DFT results

Formula; Space group; System; Functional; Remark; EA [eV]
Y2NiF8(001) surface; C2/m; 8.6 Å slab; HSEsol; -; 1.83
Sb2SSeTe; C2/m; sheet, layer count 2; r2SCAN+D3(BJ); -; 4.62
SrSn2Te3; C2/m; (010) surface, 20.5 Å film; HSE06; -; 4.64
Cd2ZnWO6; P21/c; (010) surface, 8.2 Å film; PBEsol; -; 4.20
PbSnSe2(100) surface; P4/nmm; 8.7 Å slab; HSE06; -; 3.50
Cd3S2Te(100) surface; Imm2; 6.4 Å slab; HSE06; -; 3.65
CsAlSe2(110) surface; Ama2; 8.3 Å slab; r2SCAN+D4; -; 2.39
ordered In2SSe1.5Te0.5; Pm; sheet, number of layers: 1; SG4; doubtful; 5.25